Simulation summary

Ga2Bi2Se5 [P-3m1] was studied in r2SCAN, where its near-Fermi-level density of states (DOS, window half-width ≈ 0.2 eV) equals 0.177 states/eV per atom.
Within SevenNet-l3i5 (machine-learned potential), trigonal ordered TiW$_{0.5}$Mo$_{0.5}$Co$_4$ [No. 156] is found to have a lowest Γ-point phonon frequency excluding acoustic modes (imaginary reported as negative) of 13.33 1/cm.
tetragonal Ge$_3$Li$_4$Sr [No. 123] was studied in MS-PBEl, where its average volume per atom equals 21.3 A^3/atom.
Experimentally, unstrained As2S2Se (amorphous) has an optical gap of 1.79 eV (298 K, photon energy where absorption coefficient is about 8 cm-1, optical transmission). As2S2Se [R-3m] (+1.5% biaxial strain in the (0001) plane, other dimensions held) was studied in rev-vdW-DF2, where its theoretical E$_{gap}$ equals 0.56 eV.
trigonal Br$_2$GeLa$_2$ [No. 164] (with the lattice vectors of La$_2$SiBr$_2$) was studied in MVS, where its theoretical E$_{gap}$ equals 0.71 eV.
GeAs2Te4 [R-3m] was studied in LDA (remark: doubtful: the gap is so narrow that the bands may be crossed or inverted), where its theoretical E$_{gap}$ equals 0.11 eV.
Within HSE06, orthorhombic Au$_2$CdGeS$_4$ [No. 31] is found to have a theoretical lowest direct bandgap of 2.314 eV.
Within r2SCAN+rVV10, TiBiO3 [R-3c] (remark: doubtful: it includes the strain energy of another functional's geometry) is found to have an E$_{form}$ of -2.29 eV/atom.